Compound	Case	Theory	Remark	Result
reaction Ru(C6H6)(chd)* → Ru(cyclo[CCHCHCHCHCH])(chd)* + H* on Ru(0001) precovered with 5.0 O per nm²	1.59 nm² cell, chd: 1,3-cyclohexadiene	harmonic transition-state theory on RPBE//rev-vdW-DF2	may be too fast, as any rise to the separated fragments isn't counted; the reactant is unbound in this method, so this means little	log10 k_fwd (s⁻¹) at 200 °C 9.7; log10 k_fwd (s⁻¹) at 300 °C 10.3; log10 k_fwd (s⁻¹) at 400 °C 10.7
reaction NH2* → NH* + H* on Mo(110) precovered with 12.5 NH per nm²	lateral cell area: 1.12 nm²	harmonic transition-state theory on RPBE//rev-vdW-DF2	the barrier may be too high, as the path starts above the reactants' lowest state	log10 k_fwd (s⁻¹) at 200 °C 2.3; log10 k_fwd (s⁻¹) at 300 °C 4.2; log10 k_fwd (s⁻¹) at 400 °C 5.6
IrHF5(ads) → IrF5(ads) + H(ads) on the Ir(111) surface	-	harmonic transition-state theory on RPBE//rev-vdW-DF2	-	log10 k_fwd (s⁻¹) at 200 °C 12.2; log10 k_fwd (s⁻¹) at 300 °C 12.5; log10 k_fwd (s⁻¹) at 400 °C 12.7; log10(k_rev/s⁻¹) at 300 °C, per site at unit coverages 9.6
surface reaction HCOOH_ads → CHOH_ads + O_ads on Rh(111) with 6.0 × 10¹⁴ cm⁻² of preadsorbed CO	lateral cell area: 1.01 nm²	harmonic transition-state theory on r²SCAN+rVV10//rev-vdW-DF2	the same calculation in rev-vdW-DF2 missed its lab check on clean surfaces' barriers; the slab's lower magnetic state isn't used	log10 k_fwd (s⁻¹) at 200 °C -2.2; log10 k_fwd (s⁻¹) at 300 °C 0.1; log10 k_fwd (s⁻¹) at 400 °C 1.8; log10(k_rev/s⁻¹) at 300 °C, per site at unit coverages 5.6; log10 of the reactive sticking probability at 300 °C, assuming no blocking by the layer -5.9
the reaction HCl* → Cl* + H* on Si-terminated tetragonal MoSi2(112) precovered with 9.7 F per nm²	1.24 nm² cell	harmonic transition-state theory on rev-vdW-DF2	this method missed its lab check on clean surfaces' barriers; the surface itself rearranges; may include a further rebuilding of the surface	log10 k_fwd (s⁻¹) at 200 °C 6.7; log10 k_fwd (s⁻¹) at 300 °C 7.5; log10 k_fwd (s⁻¹) at 400 °C 8.2
elementary step CH3OH* + * → CH2OH* + H* on C54-TiSi2(111) with Si termination	-	harmonic transition-state theory on optB88-vdW//rev-vdW-DF2	the same calculation in rev-vdW-DF2 missed its lab check on barriers	log10 k_fwd (s⁻¹) at 200 °C -1.8; log10 k_fwd (s⁻¹) at 300 °C 0.7; log10 k_fwd (s⁻¹) at 400 °C 2.4; log10(k_rev/s⁻¹) at 300 °C, per site at unit coverages 2.2; log10 of the reactive sticking coefficient at 300 °C -11.7
HI* + * → H* + I* on Si-terminated TaSi2(10-12), with * a surface site	-	harmonic transition-state theory on r²SCAN+rVV10//rev-vdW-DF2	the same calculation in rev-vdW-DF2 missed its lab check on barriers	log10 k_fwd (s⁻¹) at 200 °C 11.9; log10 k_fwd (s⁻¹) at 300 °C 12.0; log10 k_fwd (s⁻¹) at 400 °C 12.0; log10 of the reactive sticking coefficient at 300 °C -0.3
dissociation of adsorbed SiFN(CH3)2 into adsorbed N(CH3)2 and SiF on the Si-terminated NiSi2(111) surface	-	harmonic transition-state theory on r²SCAN+rVV10//rev-vdW-DF2	the same calculation in rev-vdW-DF2 missed its lab check on barriers	log10 k_fwd (s⁻¹) at 200 °C 7.3; log10 k_fwd (s⁻¹) at 300 °C 8.5; log10 k_fwd (s⁻¹) at 400 °C 9.3; log10(k_rev/s⁻¹) at 300 °C, per site at unit coverages 10.6